Computed values

Within harmonic transition-state theory on rev-vdW-DF2, CH3OH* dissociation into CH3* and OH* on F-precovered Mo(321) (10.8 F/nm²) (1.11 nm² cell) (remark: this method missed its lab check on clean surfaces' barriers; a structure isn't fully relaxed) is found to have a log10 of the forward rate constant in s⁻¹ (200 °C) of 5.1, a log10 of the forward rate constant in s⁻¹ (300 °C) of 7.0, a log10 of the forward rate constant in s⁻¹ (400 °C) of 8.4, a log10 of the backward rate constant in s⁻¹ (300 °C, per site at unit coverages) of -2.3 and a log10 of the reaction probability per collision from the gas (300 °C, if the layer doesn't block it) of -5.3.